With DFT (r2SCAN), we obtain for the V_As⁰ defect (site 1 of 5) in triclinic Al₂Ga₄As₅Sb (P1) (24-site supercell) a mean outward relaxation of the nearest neighbours around the defect of -0.177 Å and a largest host-atom relaxation distance of 0.577 Å.
With hybrid DFT (HSE06), we obtain for the (001) surface of K2TlCl3 (Immm) (13.3 Å film) an IP of 5.64 eV.
With DFT (r2SCAN), we obtain for Cu substituting for Hg (next to 1 Cl and 1 P) in Hg2PCl2 (C2/m) (1 in 12) a unit-cell parameter a of 8.698 Å, a unit-cell parameter b of 8.031 Å, a unit cell dimension c of 7.610 Å, an avg. dopant–NN distance (2 neighbors) of 2.270 Å and a relative variation of the volume per atom of -1.318 %.
Calculations on the Pt_Cu defect (6-fold site) in cubic Cu₇LaO₁₂ (Im3̄) (1 of 14 replaced) with r²SCAN+rVV10+SOC (remark: doubtful: it includes the strain energy of another functional's geometry) yield an energy of substitution of -0.55 eV.
With PET-OMat-S (machine-learned potential), we obtain for monoclinic BiPTe₃ (C2/m) (remark: doubtful: it includes the strain energy of another functional's geometry) a ΔEf of 0.00 eV atom⁻¹.
Calculations on a (0001)-oriented surface of rhombohedral Al₂CoFe₄ (R3̄m) (11.5 Å thick) with vdW-DF2 yield a surface energy σ of 2.19 J/m².
With DFT-PBEsol, we obtain for the Cd_Cu defect in rhombohedral CuYF₆ (R3̄) (1 of 4 replaced) (remark: doubtful: the moment doesn't fit the electron count, so bands are partly filled on this k-mesh) a net spin magnetic moment per cell of 6.573 μB and a maximum site-projected spin moment of 1.113 μB.
With DFT (LDA), we obtain for Si substituting for Al (12-fold site) in IrCuAl2 (Cmme) (1 in 24) (remark: doubtful: it includes the strain energy of another functional's geometry) an energy of substitution of 0.77 eV.